First-principles data

## Sc2Mo2Cr7Co (P2_1), intermediate defect pair
DFT-PBEsol results
DOS within ~0.4 eV of EF: 1.057 states/eV per atom
pair interaction energy E_int (negative values indicate attraction): -0.146 eV

## CoNiCu3Al5 (P4mm), Ga_{Al} (site 5 of 5), 1 out of 20
DFT-r2SCAN results
DOS within ~0.4 eV of EF: 0.201 states/eV per atom
DOS spin polarization near EF: 8.57 %
net spin magnetization integrated over the cell: 2.849 Bohr magnetons
highest spin moment of any atom: 0.864 Bohr magnetons

## Hf2CoNi3Si4 (P-4m2)
DFT-PBEsol results
DOS within ~0.4 eV of EF: 0.592 states/eV per atom
DOS spin polarization near EF: 1.17 %
highest spin moment of any atom: 0.332 Bohr magnetons

## AuCu3Al2 (C2/c), neutral V_{Al}, periodic cell with 48 atoms
DFT-HSE06 results
DOS within ~0.4 eV of EF: 0.195 states/eV per atom

## Y4CoIrPd (P2/m)
DFT-PBEsol results
DOS within ~0.4 eV of EF: 0.581 states/eV per atom
E_mix (ref. Y4Ir2Pd and Y4Co2Pd, both R-3m): 3.343 meV atom⁻¹

## Mg2Ag2BiSb (Imma)
WC results
DOS within ~0.4 eV of EF: 0.202 states/eV per atom

## TiCoAl5 (P4/mmm)
r2SCAN-L results
DOS within ~0.4 eV of EF: 0.409 states/eV per atom

## Mg6CoSn2 (P-62m), Au substituting for Mg (13-fold site), 1 in 18
EV93 results
DOS within ~0.4 eV of EF: 0.454 states/eV per atom

## HfTiN (P3m1)
DFT (LDA) results
DOS within ~0.4 eV of EF: 0.802 states/eV per atom

## ZrS (P4/nmm)
SOGGA results
DOS within ~0.4 eV of EF: 0.580 states/eV per atom

## NpH3 (P-3m1), Sr substituting for Np, 1 in 12
DFT (LDA) results
DOS within ~0.4 eV of EF: 1.218 states/eV per atom
DOS spin polarization near EF: 7.43 %
net spin magnetization integrated over the cell: 4.191 Bohr magnetons
highest spin moment of any atom: 2.785 Bohr magnetons

## Hf4CN3 (C2/m)
r2SCAN+SOC results
DOS within ~0.4 eV of EF: 0.255 states/eV per atom